Computed values

Calculations on a Zn atom (bonded to 4 O at 1.91 to 2.02 Å) in amorphous InGaZnO4 (cooled at 3 K/ps) (defect-free, quenched sample 4) with DFT-r2SCAN (remark: such values missed their lab check; a learned potential made the glass) yield a C_Q (e²qQ/h) of ⁶⁷Zn of -17.8 MHz and an asymmetry parameter η of the electric field gradient tensor of 0.64.